PBE gives W at the Ta position in N3 Nb2 Ta1 (Amm2, no. 38) (20% W doping) a density of states within about 0.4 eV of the Fermi level of 0.090 states/eV per atom.

PBEsol gives As1 Mg6 Sn1 (Amm2, no. 38) a density of states within about 0.4 eV of the Fermi level of 0.373 states/eV per atom.

GFN1-xTB (tight binding) predicts that ZrSSe (P63mc) (remark: doubtful: it relaxed to a cell whose proportions differ from the given one's by over 8%) has a density of states within about 0.4 eV of the Fermi level of 0.584 states/eV per atom.

r²SCAN predicts that the (001) surface plane of sodium magnesium fluoride (NaMgF$_3$) (Pnma, no. 62) (5.4-Å-thick slab) has an electron affinity of 1.63 eV.